Computed values

HSE06 hybrid DFT predicts that monoclinic LiCoF₄ (space group P2₁/c, no. 14) (remark: not the ground state) has a calculated band gap of 2.34 eV. GGA-PBE gives a (110) film of InP (about 8 Å thick) an a of 4.214 angstrom, a b of 5.959 angstrom, a ⟨d_NN⟩ of 2.554 angstrom and a thickness between the outermost atoms of 6.804 angstrom. RPBE gives a sheet of CrCl3 a magnetic moment per atom of 0.75 μB per atom. GGA-PBEsol gives the (010) surface of VCoSi (space group Pnma) (5.3 Å film) a ⟨d_NN⟩ of 2.269 angstrom, a vertical distance between the film's topmost and bottommost nuclei of 3.950 angstrom and a shortest interatomic distance of 2.198 angstrom. PBE0@PBE gives a two-dimensional crystal of monoclinic HfZrS₄ (space group C2/m, no. 12) (1 ML) a calculated band gap of 2.71 eV. rVV10 predicts that Al_Ge (site 2 of 2) in trigonal ScGe₂SbTe₅ (space group P3m1, no. 156) (1 out of 8) has an a of 4.275 angstrom, a c-axis lattice parameter of 17.27 angstrom, an average of the 6 shortest interatomic distances from the doping site of 2.985 angstrom and a ΔV/V (per-atom volumes) of -0.498 %. r2SCAN meta-GGA gives O_F (2-fold site) in tetragonal KNaMg₂F₆ (space group P4/mmm, no. 123) (16.7% O substitution) an a of 3.937 angstrom, a c-axis lattice parameter of 8.048 angstrom, an average of the 2 shortest interatomic distances from the doping site of 2.031 angstrom and a ΔV/V (per-atom volumes) of 2.386 %. GGA-PBE gives the (11-20) face of hexagonal TiN (titanium(III) nitride) (space group P-6m2, no. 187) (film 10.1 angstroms in thickness) (remark: doubtful) a largest local spin magnetic moment μ_spin of 0.000 Bohr magnetons. GGA-PBEsol predicts that S_Sb (next to 4 Ga) in rhombohedral In₂Ga₂PSb₃ (space group R3m, no. 160) (16.7% S substitution) has a density of states within about 0.4 eV of the Fermi energy of 0.133 states/eV per atom. GGA-PBE gives a (110) film of CsCl (about 14 Å thick, with I for the outermost Cl) an IP of 5.05 eV. EAM (force field) gives the (11-20) surface of Al2Cu (space group P-3m1) (4.3 Å film) a specific surface energy of 1.30 J/m^2. DFT-LDA gives the (11-20) trigonal InGaNSb surface (space group P3m1, no. 156) (film 5.8 angstroms in thickness) a work function Φ of 4.74 eV. r2SCAN meta-GGA gives neutral V_S in tetragonal LuSH (space group P4/nmm, no. 129) (calculated in a cell of 24 atoms) a mean radial displacement of the defect's first coordination shell (positive outward) of -0.005 angstrom and a maximum host-atom displacement of 0.059 angstrom. GGA-PBE gives rhombohedral In₆WO₁₂ (space group R-3, no. 148) a ΔH_f of -1.68 eV/atom. DFT-LDA predicts that the (1 0 0) face of orthorhombic Ga₂S₃ (digallium trisulfide) (space group Imm2, no. 44) (film 9.1 angstroms in thickness) has an IP of 6.17 eV. r2SCAN meta-GGA gives neutral V_Te (next to 1 Mo and 2 Re) in orthorhombic MoReS₂Te₂ (space group Imm2, no. 44) (calculated in a cell of 24 atoms) a density of states within about 0.4 eV of the Fermi energy of 0.367 states/eV per atom.